According to ωB97M-V//ωB97X-D3(BJ), gaseous SiCl3I (name: trichloroiodosilane) has an I 5p character of the excess-electron orbital in the relaxed anion of 30 %, a Si 3s character of the excess-electron orbital in the relaxed anion of 29 %, a Cl 3p character of the excess-electron orbital in the relaxed anion of 20 %, a Si 3p character of the excess-electron orbital in the relaxed anion of 16 % and a √⟨r²⟩ of the excess-electron orbital at the anion's equilibrium structure of 2.4 Å.
According to ωB97M-V//ωB97X-D3(BJ), gaseous MnI3 (name: manganese triiodide) has an I 5p character of the excess-electron orbital in the relaxed anion of 86 %, a Mn 3d character of the excess-electron orbital in the relaxed anion of 13 % and a √⟨r²⟩ of the excess-electron orbital at the anion's equilibrium structure of 2.8 Å.
At the ωB97M-V//ωB97X-D3(BJ) level, gaseous GeClI3 (name: chlorotriiodogermane) shows an I 5p character of the excess-electron orbital in the relaxed anion of 61 %, a Ge 4s character of the excess-electron orbital in the relaxed anion of 28 %, a Cl 3p character of the excess-electron orbital in the relaxed anion of 5 % and a √⟨r²⟩ of the excess-electron orbital at the anion's equilibrium structure of 2.9 Å.
At the ωB97M-V//ωB97X-D3(BJ) level, gaseous CFBrI2 (name: bromofluorodiiodomethane) shows an I 5p character of the excess-electron orbital in the relaxed anion of 52 %, a C 2s character of the excess-electron orbital in the relaxed anion of 18 %, a C 2p character of the excess-electron orbital in the relaxed anion of 14 %, a Br 4p character of the excess-electron orbital in the relaxed anion of 8 % and a √⟨r²⟩ of the excess-electron orbital at the anion's equilibrium structure of 2.4 Å.
According to ωB97M-V//ωB97X-D3(BJ), gaseous IrO2I2 (name: diiododioxoiridium) has an I 5p character of the excess-electron orbital in the relaxed anion of 89 %, an Ir 5d character of the excess-electron orbital in the relaxed anion of 10 % and a √⟨r²⟩ of the excess-electron orbital at the anion's equilibrium structure of 2.0 Å.